Computed values

Task: estimate the B3LYP-D4/C-PCM result for the second transition state in the aqueous oxidation of the Si-P bond of Si(OH)3-PH2 (a cluster model of phosphorus-doped silicon) by H2O2 (3 further explicit waters, etchant at 1 mol/L, multistep oxidation; at this point: P-O forms, Si-P breaks, O-O breaks and 2 H transfers).
Answer: Si(central)–P(leaving) bond length 2.475 Å and imaginary frequency magnitude 374 1/cm